{"formula": "hexagonal Co₅Ni (101̄0)", "sg": "P6̄2m", "case": "11.1 Å film", "xc": "DFT (r2SCAN)", "net magnetization [μB per atom]": 1.67}
{"formula": "D022 TaPd3", "sg": "I4/mmm", "case": "Ir substituting for Ta, 1 in 9", "xc": "HISS", "D(E) averaged from about 0.4 eV below to about 0.4 eV above EF [states/eV per atom]": 0.294}
{"formula": "orthorhombic BaCaSn", "sg": "Pnma", "xc": "vdW-DF3-opt1", "remark": "doubtful: it includes the strain energy of another functional's geometry", "ΔHf [eV/atom]": -0.75}
{"formula": "tetragonal hafnium diantimonide", "sg": "I4/mcm", "case": "Zr-for-Hf substitution, 1 in 8", "xc": "PET-MAD-S 1.6 (machine-learned potential)", "ΔE_sub [eV]": -0.47}
{"formula": "Zr2Ru12Si7", "sg": "P-6", "case": "neutral Si vacancy (3-fold site), 42-atom cell, from the pure elements", "xc": "DFT-PBEsol", "defect formation enthalpy ΔHf [eV]": 2.51}
{"formula": "rhombohedral Al₂B₅N₇", "sg": "R3m", "xc": "PBEsol+SOC", "computed widest DOS gap near the Fermi level EF [eV]": 2.864, "computed energy gap between occupied and unoccupied states [eV]": 2.864}
{"formula": "tetragonal YNi₂SiP", "sg": "I4mm", "case": "neutral Si vacancy, 25-atom cell", "xc": "DFT (r2SCAN)", "mean outward relaxation of the nearest neighbours around the defect [angstrom]": 0.052, "largest displacement of a host atom [angstrom]": 0.061}
{"formula": "ε-InSe", "sg": "P-6m2", "case": "Na substituting for Se (site 2 of 2), 1 in 16", "xc": "rVV10", "ΔE_sub [eV]": 1.14}
{"formula": "CaAuAs", "sg": "P63mc", "case": "neutral As-on-Au antisite, 24-atom cell, from the pure elements", "xc": "DFT (r2SCAN)", "remark": "doubtful: it includes the strain energy of another functional's geometry", "defect formation enthalpy ΔHf [eV]": 1.69}
{"formula": "tetragonal Y₅Bi₄S", "sg": "I4/m", "case": "neutral Y vacancy (next to 4 Bi and 2 S), 30-atom cell", "xc": "r2SCAN+SOC", "D(E) averaged from about 0.4 eV below to about 0.4 eV above EF [states/eV per atom]": 0.216}
{"formula": "rhombohedral Sr₂SbBr", "sg": "R3̄m", "case": "neutral Br vacancy, 28-atom cell", "xc": "DFT (r2SCAN)", "remark": "doubtful", "total magnetic moment per cell [μB]": 1.002}
{"formula": "tetragonal Ti₃Ta₂NbRu₆", "sg": "I4/mmm", "case": "neutral antisite Ta on the Ti sublattice (site 1 of 2), 24-atom cell", "xc": "rev-vdW-DF2", "D(E) averaged from about 0.4 eV below to about 0.4 eV above EF [states/eV per atom]": 1.177}
{"formula": "rhombohedral Mg₃Y₂Cu", "sg": "R3̄m", "case": "neutral Cu vacancy, 24-atom cell, from the pure elements", "xc": "DFT-PBEsol", "defect formation enthalpy ΔHf [eV]": 1.01}
{"formula": "Ta3B2", "sg": "P4/mbm", "case": "Zr substituting for Ta (12-fold site), 1 in 24", "xc": "DFT (r2SCAN)", "ΔE_sub [eV]": 1.09}
{"formula": "monoclinic yttrium zirconate", "sg": "C2/m", "case": "N-for-O substitution (4-fold site), 1 in 21", "xc": "DFT (LDA)", "total magnetic moment per cell [μB]": 1, "maximum site-projected spin moment [μB]": 0.785}
{"formula": "hexagonal Sc₁₀Ge₃Te₃", "sg": "P6̄2m", "case": "neutral antisite Ge on the Te sublattice, 32-atom cell, from the pure elements", "xc": "r2SCAN+D3(BJ)-ATM", "defect formation enthalpy ΔHf [eV]": 0.03}
{"formula": "Ti3Mo", "sg": "Fm-3m", "xc": "EAM (force field)", "Debye temperature from elastic constants [K]": 385.8, "experiment": "Ti0.75Mo0.25 (alloy, bcc (β), Im-3m): Debye temperature 320 K (calorimetric, low-temperature specific heat)"}
{"formula": "AuBi", "sg": "Fm-3m", "case": "(110) surface, 10.3 Å film", "xc": "HISS+SOC", "remark": "doubtful", "workfunction [eV]": 4.48}
{"formula": "Ca₅Zn₄Ge", "case": "(110) film, about 10 Å thick (on the ordered crystal's own axes)", "xc": "rev-vdW-DF2", "D(E) averaged from about 0.2 eV below to about 0.2 eV above EF [states/eV per atom]": 0.763}
{"formula": "tetragonal FeRh₄AuGa₂", "sg": "P4/mmm", "case": "neutral Ga vacancy (next to 4 Au and 8 Rh), 32-atom cell", "xc": "DFT-PBEsol", "mean outward relaxation of the nearest neighbours around the defect [angstrom]": -0.032, "largest displacement of a host atom [angstrom]": 0.197}
{"formula": "tetragonal Ru₄Zn₂GaGe", "sg": "P4/mmm", "case": "neutral antisite Ge on the Ru sublattice, 32-atom cell", "xc": "hybrid DFT (HSE06)", "D(E) averaged from about 0.4 eV below to about 0.4 eV above EF [states/eV per atom]": 0.577}
{"formula": "tetragonal W₂Pd", "sg": "P4/nmm", "xc": "GAM", "D(E) averaged from about 0.4 eV below to about 0.4 eV above EF [states/eV per atom]": 0.888}
{"formula": "hexagonal InSnSb", "sg": "P6₃mc", "xc": "DFT-PBEsol", "D(E) averaged from about 0.2 eV below to about 0.2 eV above EF [states/eV per atom]": 0.423}
{"formula": "tetragonal HfTiCoIn (110)", "sg": "P4mm", "case": "6.3 Å film", "xc": "PET-OMat-S (machine-learned potential)", "surface energy per unit area [J/m²]": 1.26}
{"formula": "Fe4Co3", "sg": "R-3m", "xc": "r2SCAN+rVV10", "net magnetization [μB per atom]": 2.40}
{"formula": "monoclinic Ru₃PtPd₂Si₃", "sg": "Pm", "case": "neutral Pt vacancy, 36-atom cell", "xc": "DFT (r2SCAN)", "D(E) averaged from about 0.4 eV below to about 0.4 eV above EF [states/eV per atom]": 0.657}
{"formula": "tetragonal BaGa₃Al₄", "sg": "P4/mmm", "case": "Si-for-Ga substitution (8-fold site), 1 in 24", "xc": "DFT (r2SCAN)", "unit cell dimension a [angstrom]": 4.579, "lattice constant c [angstrom]": 8.007, "mean distance between the dopant and its 8 nearest neighbours [angstrom]": 2.647, "change in average atomic volume [%]": -0.129}
{"formula": "CuAu-I-type NiMn", "xc": "DFT-PBEsol", "D(E) averaged from about 0.4 eV below to about 0.4 eV above EF [states/eV per atom]": 0.786, "spin polarization P close to the Fermi level [%]": -43.43, "maximum site-projected spin moment [μB]": 3.435, "magnetocrystalline anisotropy energy (positive for an easy axis) [meV/atom]": -0.003, "uniaxial magnetocrystalline anisotropy constant Ku (positive for easy axis) [MJ/m³]": -0.039, "orbital moment of the most magnetic element [μB]": 0.011}
{"formula": "tetragonal Y₃Pd₂", "sg": "P4/mbm", "case": "neutral antisite Pd on the Y sublattice (4-fold site), 30-atom cell, Pd-rich", "xc": "MS-B86bl", "remark": "doubtful: it includes the strain energy of another functional's geometry", "defect formation enthalpy ΔHf [eV]": -2.10}
{"formula": "Ta3Nb4Mo", "sg": "Im-3m", "xc": "HSE12+SOC", "computed band-gap energy [eV]": 0.00}
{"formula": "orthorhombic LaTaN₂O", "sg": "Pbcm", "xc": "TM", "remark": "doubtful: it includes the strain energy of another functional's geometry", "ΔHf [eV/atom]": -2.09}
{"formula": "monoclinic Ga₃B₅N₄As₄", "sg": "Cm", "case": "neutral antisite As on the Ga sublattice (next to 2 N), 32-atom cell, from the pure elements", "xc": "DFT-PBEsol", "remark": "doubtful", "defect formation enthalpy ΔHf [eV]": 1.74}